r2SCAN run on silicon (space group Fd-3m), Cr interstitial at the vacancy-type Frank partial, Burgers vector 1/3⟨111⟩, line along ⟨110⟩, fault plane (111), core structure: 5/7 ring, with every atom fourfold, one defect per 15.4 Å of line finished: distance from Cr to its nearest atom (in the bulk, charge +1) = 2.47 Å, Löwdin charge of Cr (in the bulk, charge +1) = 0.72 e, Hirshfeld moment of Cr (in the bulk, charge +1) = 3.52 μB
r2SCAN run on silicon carbide (space group P6_3mc), Cr_Si at the Si core of the basal-plane 90° Shockley partial dislocation, 4H polytype, Burgers vector 1/3⟨1-100⟩, line along ⟨11-20⟩, glide plane (0001), core structure: glide set, with the double-period reconstruction, one defect per 12.3 Å of line finished: distance from Cr to its nearest atom (at the core, charge 0) = 1.91 Å, Löwdin charge of Cr (at the core, charge 0) = 0.93 e, Hirshfeld moment of Cr (at the core, charge 0) = 2.08 μB, distance of its best site from the core's centre (charge 0) = 0.6 Å, excess Voronoi volume of its best site in the clean core (charge 0) = 11.0 %